{"formula": "monoclinic cerium magnesium zirconium nitride Ce2MgZr5N10", "sg": "#8", "case": "(010) surface plane", "xc": "r²SCAN", "surface energy [J/m²]": 2.18}
{"formula": "KLaNb4O12", "sg": "Pmc21", "xc": "HSE", "calculated least direct gap [eV]": 4.26}
{"formula": "triclinic KAg23YNi7F48", "sg": "#2", "xc": "r2SCAN+U", "formation energy [eV per atom]": -1.71}
{"formula": "Ni5Sb4O15", "sg": "P-3", "xc": "HSE", "largest atomic moment [μB]": 1.72, "magnetisation [T]": 0.00, "lead of parallel spins over the best other order [meV per magnetic atom]": -8}
{"formula": "orthorhombic InClF2", "sg": "#20", "case": "(100) surface plane", "xc": "band alignment in G0W0 (on r2SCAN's bands)", "ionisation energy by G0W0 [eV]": 11.54, "electron affinity by G0W0 at the most stable face [eV]": 5.82}
{"formula": "Hf2AsTe", "sg": "P63/mmc", "xc": "r²SCAN", "shear modulus [GPa]": 48, "Young's modulus [GPa]": 126}
{"formula": "monoclinic niobium oxide Nb3O7", "sg": "#12", "xc": "r²SCAN", "volume [Å³ per atom]": 14.0}
{"formula": "orthorhombic tantalum iridium boride TaIrB3", "sg": "#63", "xc": "r²SCAN", "formation energy [eV per atom]": -0.48}
{"formula": "rhombohedral lead mercury ruthenium oxide Pb3HgRu4O14", "sg": "#166", "case": "(12-32) surface plane", "xc": "r²SCAN", "surface energy [J/m²]": 0.99}
{"formula": "tetragonal barium strontium titanium oxide BaSr2Ti2O7", "sg": "#139", "xc": "r²SCAN", "magnetic moment [μB per atom]": 0.00}
{"formula": "hexagonal vanadium rhenium nitride V3Re4N5", "sg": "#187", "xc": "r²SCAN", "bulk modulus [GPa]": 392}
{"formula": "Hf5O9S", "sg": "P21/c", "xc": "r²SCAN", "formation energy [eV per atom]": -3.57}